Simulation summary

| formula | case | functional | remark | I_IR per cell (E ⊥ surface) [km/mol] |
|---|---|---|---|---|
| α-cristobalite SiO2(101) with 4.9 single silanols per nm² | band of the La-O stretch of OH bonded to La (one mode per cell) at the reacting site after the step La-O-H* + HfCl4 → La-O-HfCl3* + HCl (earlier: LaCp3 binds at O-H and loses Cp as CpH, then H2O replaces the grafted group's Cp with OH, releasing CpH (twice)), 1.6 nm² cell | rev-vdW-DF2 | not checked against measurements; the product may have lower forms; less sure, as it couples to atoms that were held | 38 |
| Ru(0001) with a (2×2) O adlayer at quarter-monolayer coverage in hcp hollows | band of the Ru-C stretch of CH bonded to two C and Ru (mixed with the antisymmetric Ru-C stretch of C bonded to two C and three Ru; one mode per cell) at the reacting site after the step RuCp2 → C10H9Ru* + H* (RuCp2 dissociates at a C-H bond of a ring), 1.0 nm² cell | GGA-PBEsol | not checked against measurements; the product may have lower forms | 7.4 |
| clean β-Si3N4(0001) slab | band of the N-C stretch of CH2 bonded to C and N (mixed with the C-C stretch of CH3 bonded to C; the 3rd highest in wavenumber of 4 such; 2 modes per cell) at the reacting site after the step Hf(NEtMe)4 → Hf(NEtMe)3* + NEtMe*, 1.5 nm² cell | GGA-PBEsol | not checked against measurements; the product may have lower forms | 41 |
| clean (2 × 1) Si(001) surface | band of the scissor of AsH2 bonded to Si (one mode per cell) at the reacting site after the step AsH3(g) → AsH2* + H* (at the two atoms of one dimer (bare Si and bare Si)), 2.4 nm² cell | r2SCAN+rVV10 | not checked against measurements; the product may have lower forms | 0.5 |